DFT results

MACE-MPA-0 (machine-learned potential) run on Co2B (I4/mcm, no. 140), +0.8% biaxial strain in the (001) plane (remark: without LO-TO splitting) finished: highest optical phonon frequency at Γ = 488 cm-1
WC run on L12 ZrIr3 (Pm-3m, no. 221) finished: computed bandgap = 0.0 eV
r2SCAN run on Fe3GaSi2 (P6/mmm, no. 191), +1.6% biaxial strain in the (0001) plane finished: cell volume per atom = 14 Å³/atom
r2SCAN run on Pb5S3Se2 (R-3m, no. 166), -4.5% uniaxial strain along [0001] finished: cell volume per atom = 27 Å³/atom
LDA run on TaNi3 (Pm-3n) finished: formation enthalpy = -0.3 eV per atom
HSE03 run on HfZrZnIn (P4mm, no. 99) finished: D(E) averaged from about 0.2 eV below to about 0.2 eV above EF = 0.807 states/eV per atom, mean Fermi velocity ⟨vF⟩ = 3.157 10⁵ m/s, Hill-averaged shear modulus GH = 40.17 GPa, Young's modulus E in the Hill approximation = 106.7 GPa, elastic stiffness c11 = 133.0 GPa, elastic stiffness c12 = 88.65 GPa
r2SCAN run on TiNbMoAl (P4mm, no. 99), +5.4% shear strain between [001] and [110] finished: mean nearest-neighbor separation = 2.666 angstrom, shortest bond length from Al to its first coordination sphere = 2.759 angstrom, distance from Al to its farthest first-shell neighbor = 3.269 angstrom
PBEsol run on Li2TlAlSe4 (I-4, no. 82) finished: elastic stiffness c13 = 30.25 GPa, elastic stiffness c33 = 47.94 GPa, elastic stiffness c44 = 21.03 GPa, polycrystalline Poisson's ratio ν (Hill average) = 0.321, polycrystalline longitudinal elastic wave velocity vl = 3.354 km/s, transverse wave speed cT in a polycrystalline solid = 1.724 km/s